Computed values

At the DFT (r2SCAN) level, CaSc5Se6 (space group C2/m, No. 12) shows a resistivity × MFP, worst axis of 22.4 ×10⁻¹⁶ Ω m².

At the DFT (r2SCAN) level, CeScSe3 (space group Cmcm, No. 63) shows a Sc–Se nearest-neighbor distance of 2.64 Å and a Ce–Se nearest-neighbor distance of 2.94 Å.

At the DFT (r2SCAN) level, Sr3Zn2Sn3 (space group Cmcm, No. 63) shows a Zn 3d electron count per atom (filled states) of 10, an occupied Zn 3d band center relative to the Fermi level of -7.78 eV, a Sn 5s electron count per atom (filled states) of 1.7, an occupied Sn 5s band center relative to the Fermi level of -7.58 eV, a Sn 5p electron count per atom (filled states) of 3.9 and an occupied Sn 5p band center relative to the Fermi level of -2.33 eV.

At the r2SCAN+U level, Cu2NiO2 (space group C2/c, No. 15) shows a shear modulus of 23.2 GPa, a Young's modulus of elasticity of 63.7 GPa, a Poisson's ratio σ of 0.37, a density of 5.77 g/cm^3, a bulk modulus of elasticity of 58.7 GPa and an AU of 3.9.

According to r2SCAN+rVV10, BaHfS3 (barium hafnium sulfide) (space group C2/m, No. 12) has a Pugh ratio (K/G) of 2.59, a longitudinal elastic wave velocity (vl) of 3.63 km/s, a transverse acoustic velocity of 1.83 km/s, an average acoustic velocity of 2.06 km/s, a T_Debye of 209 K and a minimum lattice contribution to the thermal conductivity of 0.47 W/m-K.

At the r2SCAN+rVV10 level, Na2Tl2P2S6 (space group C2/m, No. 12) shows a DOS effective mass md* of the conduction band of 0.58 m0, an effective density of states at the conduction band edge at room temperature of 1.1e+19 per cm³, an energy separation between the two lowest conduction bands of 0.95 eV, a hole effective mass mh* of 0.92 m0, a hole DOS effective mass of 2.1 m0 and an effective density of states at the valence band edge at room temperature of 7.5e+19 per cm³.

According to DFT (r2SCAN), Ti2Ta2Rh (space group I4/mmm) has an unscreened free-electron (Drude) plasma energy of 5.33 eV, a minimum unscreened ħω_p over polarizations of 2.95 eV, a lowest plasmon energy of 13.49 eV, a localised surface plasmon Q factor (−ε1/ε2) for 633 nm light of 0.33, a total solar absorptance of an opaque surface of 35 % and a luminous transmittance T_lum for a 10 nm thin film of 22 %.

According to DFT (r2SCAN), Ga5P3Te2S (space group Pmm2) has an average Bader volume per Ga atom of 15.6 Å³, an average Bader volume per P atom of 26.6 Å³, an average Bader volume per Te atom of 36.0 Å³ and an average Bader volume per S atom of 29.9 Å³.